## C on N's site beside a vacancy of N in free-standing monolayer h-BN
HSE06 results
remark: not checked against measurements
formation energy when neutral (from graphite and N2 gas): 10.09 eV

## diffusion of the pair of substitutional Al and a vacancy on Ta sites along the (0001) twin boundary in WC-type TaN
RPBE results
remark: not checked against measurements; not relaxed in its magnetic state
migration barrier in the easiest direction minus the bulk's: 0.09 eV
migration barrier in the easiest direction minus the bulk's, plus the segregation energy: -1.23 eV

## rutile MgF2 (space group P42/mnm), Nb on Mg's site
r2SCAN with HSE06 band edges results
remark: an unsure finite-size correction
zero phonon line (electron capture at charge +2): 5.34 eV
relaxation energy (electron capture at charge +2): 1.71 eV
mean phonon energy (electron capture at charge +2): 70 meV
lower bound on the Huang Rhys factor (electron capture at charge +2): 24.4
classical barrier to nonradiative capture (electron capture at charge +2): 1.92 eV
emission width at 300 K (electron capture at charge +2): 0.87 eV

## clean Mo(110), band of the antisymmetric C-H stretch of CH3 bonded to Al and Mo (one mode per cell) at the reacting site after the step AlHMe2 → AlMe2* + H*, 1.1 nm² surface cell
r2SCAN+rVV10 results
remark: not checked against measurements; the product may have lower forms
infrared intensity (per cell, field normal to the surface): 0.0 km/mol

## amorphous Al2O3 sandwiched between TiN(001) electrodes, Al atom (bonded to 1 N at 1.81 Å and 3 O at 1.81 to 1.84 Å; bonded to the added N; 3.6 Å into the amorphous Al2O3 from the electrode's outer plane) at N on O's site (2.1 Å into the amorphous Al2O3 from the electrode's outer plane) in a stack
r2SCAN ΔSCF results
remark: atoms' shifts narrowly missed their lab check; one small model of the interface; the stack has a lower, rebuilt form; the frozen core made Al's shifts 12% off in test molecules
core-level Al 2p binding-energy shift (relative to the same atom without the defect): -1.05 eV

## c-silicon, S_Si-Ni_i pair, charge +1, spin 1/2, about C1 symmetry, nucleus: Si with 4 Si at 2.34 to 2.36 Å, 7.01 Å from the atom with the most spin
r2SCAN on HSE06 geometries results
net spin on the atom (in its Voronoi cell): 0.010 electrons

## Si dangling bond (backed by three C) with added OH near the interface of Al2O3 on 4H-SiC(0001), 0.9 Å deep in 4H-SiC, interface 1, Si-face (0001) 4H-SiC/Al2O3
HSE06 results
remark: one site in one model; the site was built around H, so may be tight; a lower structure may be missing; its depth differs with its charge; not checked against measurements
binding energy (positive if bound) relative to a free OH radical (charge 0 before and after): 5.74 eV
binding energy (positive if bound) relative to a free OH radical (Fermi level at the VBM of 4H-SiC): 4.09 eV
binding energy (positive if bound) relative to a free OH radical (Fermi level at mid-gap of 4H-SiC): 5.65 eV
binding energy (positive if bound) relative to a free OH radical (Fermi level at the CBM of 4H-SiC): 5.15 eV

## amorphous GaZnO_x (Ga/Zn = 1/2), Zn atom (bonded to 4 O; 3.97 Å from the defect) at interstitial H (charge -1; as H on metal; nearest metals Ga at 1.7 Å, Zn at 1.7 Å, Ga at 2.6 Å, Zn at 2.9 Å and Zn at 3.3 Å)
HSE06 on r2SCAN geometries results
remark: such values missed their lab check; a learned potential made the glass; usually not the lowest form at this charge
quadrupole coupling C_Q of ⁶⁷Zn: 19.3 MHz

## one adsorbed V atom on the bare (110) surface of InP
rev-vdW-DF2 results
remark: the same calculation in r2SCAN+rVV10 missed its lab check on barriers; the adatom is metastable, as it's lower once it enters or rearranges the surface; it may sink or react before it hops; it lies within the top layers, so is no ordinary adatom; functionals disagree on its spin
hopping diffusion barrier in the easiest direction: 1.477 eV

## germanium-I, Bi_Ge-V_Ge pair, at the measured lattice, charge 0, spin 1/2, about Cs symmetry, nucleus: Ge with 3 Ge at 2.47 to 2.50 Å, with the most spin, mean of 2 alike
r2SCAN on HSE06 geometries results
remark: probably depends on the cell's size; sensitive to the k-mesh; rough, as it's sensitive to the k-mesh; the isotropic part lacks core polarization
isotropic ⁷³Ge hyperfine coupling a: -89.9 MHz
axial ⁷³Ge hyperfine coupling b (A∥ = a + 2b): -7.99 MHz

## Si0.5Ge0.5(100)-(2×1):Cl (one Cl per dimer atom), etch step (*Ge)SiCl3 + *Ge-Cl → *Ge + *Ge + SiCl4(g) (SiCl4 leaving, with a neighbour's Cl; once the site has reacted with 2 Cl2), at the Si that starts bonded to Cl at 2.07, Cl at 2.07, Cl at 2.08, Cl at 2.68 and Ge at 2.55 Å, whose 2.55 Å bond breaks, 1.22 nm² cell
r2SCAN+rVV10 results
remark: includes the strain of a crowded layer; may include the relief of strain in an etched pit; one random arrangement of the alloy
zero-point correction to the reaction energy (to the separated products): -0.03 eV

## a shorted capacitor of wurtzite Al0.67Sc0.33N (0001) on Mo(110) and under Al(111), 8 cation planes thick, ordered alloy with zigzag chains of the rarer cation, bcc Mo and fcc Al strained to fit the film, abrupt single-domain model, polarized away from the top interface, at the interface that the polarization points toward
r2SCAN+rVV10 results
remark: not checked against measurements; an electrode reconstructed
areal density of contacts from the film's N to the electrode's Mo: 1.2 per nm²
shortest length of contacts from the film's N to the electrode's Mo: 2.67 Å
mean length of contacts from the film's N to the electrode's Mo: 2.67 Å
areal density of contacts from the film's Al to the electrode's Mo: 19.3 per nm²
shortest length of contacts from the film's Al to the electrode's Mo: 2.75 Å
mean length of contacts from the film's Al to the electrode's Mo: 3.00 Å